First-principles data

Within rMS-RPBEl, a neutral v_Se center (site 1 of 2) in Cd5ZnS2Se4 (P31m) (36-atom cell, from the pure elements) (remark: doubtful: it includes the strain energy of another functional's geometry) is found to have a defect formation energy of 2.46 eV.

A neutral Pb vacancy (site 1 of 3) in Pb3Sn3S4Se2 (P3m1) (36-atom cell, from the pure elements) was studied in r²SCAN, where its defect formation energy equals 1.29 eV.

Within DFT-LDA, a neutral Ga vacancy (next to 2 N) in GaAlNP (Cm) (36-atom cell, from the pure elements) (remark: doubtful: it includes the strain energy of another functional's geometry) is found to have a defect formation energy of 3.22 eV.

Within HSE06+D3(BJ), a neutral Ti-on-Zr antisite in Zr2TiSn2Se10 (C2/m) (30-atom cell, from the pure elements) (remark: doubtful: it includes the strain energy of another functional's geometry) is found to have a defect formation energy of 1.04 eV.

Within PET-MAD-S 1.6+D3(BJ) (machine-learned potential), a neutral Mg-on-Zn antisite (site 1 of 3) in MgZn7S8 (P3m1) (32-atom cell, from the pure elements) is found to have a defect formation energy of -1.22 eV.

A neutral Al-on-Zr antisite (15-fold site) in Zr3AlS (Cmcm) (30-atom cell, from the pure elements) was studied in PET-MAD-S 1.6 (machine-learned potential), where its defect formation energy equals 1.93 eV.

A neutral v_O center (5-fold site) in Fr2TlTaO4 (Imm2) (32-atom cell, from the pure elements) was studied in r2SCAN+D3(BJ), where its defect formation energy equals 5.53 eV.

A neutral Pd interstitial in SrPdP (P-6m2) (24-atom cell, from the pure elements) was studied in PET-OMAD-S (machine-learned potential), where its defect formation energy equals 0.70 eV.